a free-standing (010) film of 3 cation layers cut from polar orthorhombic (Pca21) HfO2, polar axis c, bare by r²SCAN+rVV10 (remark: not checked against measurements; it may have no barrier to the lower form; only metastable) => unsigned cation–anion polar displacement along the film normal at mid-thickness 0.014 Å
hydroxylated α-cristobalite SiO2(101) (single silanols, 4.9 OH/nm²), reaction O-Sn(NMe2)2(OH)* + H2O → O-Sn(NMe2)(OH)2* + HNMe2 (co-reactant's ligand exchange; following O-H* + Sn(NMe2)4 → O-Sn(NMe2)3* + HNMe2 and then O-Sn(NMe2)3* + H2O → O-Sn(NMe2)2(OH)* + HNMe2; the grafted Sn is bonded to one O of the surface), 1.63 nm² supercell by r²SCAN+rVV10 => TS bond length of the new Sn-O bond 2.21 Å, TS bond length of the new H-O bond 1.70 Å, TS bond length of the new H-N bond 1.41 Å, transition-state O-H bond length, shorter of the two bonds broken 1.00 Å, interatomic O-H distance at the TS for the longer of two bonds that break 1.13 Å, TS bond length of the scissile Sn-N bond 2.13 Å
clean TiN(100), C atom (in C4H10Al; bonded to 2 H, C and Al; one of 2 alike) of the adsorbed product of the step AlEt3 → AlEt2* + Et*, areal coverage of 0.86 per square nanometer by RPBE ΔSCF on r²SCAN+rVV10 geometries (remark: its lab check passed, but had no case like this; the product may have lower forms) => binding energy of the C 1s photoemission line (zero at the Fermi level, calibrated using one measured line) 284.35 eV
magnesium and hafnium co-doped GaN, hexagonal BN-like polymorph with planarity enforced, 8.33% and 8.33% of cation sites respectively, -2% biaxial strain relative to the wurtzite phase's (0001) plane, one Ga40Mg4Hf4N48 SQS cell by r²SCAN+rVV10 => average effective coordination number of Ga 3.1, mean bond length at Ga sites 1.827 Å, average effective coordination number of Mg 3.4, mean bond length at Mg sites 1.954 Å, average effective coordination number of Hf 3.9, mean bond length at Hf sites 2.001 Å
cyclo-C(O)CHCHCHCHCH adsorbed on Rh(100) by rev-vdW-DF2 => Bader charge on the adsorbate (net) -0.54 e, ΔΦ upon adsorption (1 adsorbate per 1.16 nm²) -0.73 eV, harmonic ν_max of the adsorbate 3095 cm-1